Calculated properties

- Ag (space group Fm-3m), fluorine interstitial, lowest-energy site, F coordinated by 6 Ag: DFT-r2SCAN shortest fluorine-silver distance 2.33 angstrom, shortest distance from F to any Ag site of the undistorted host lattice 2.05 angstrom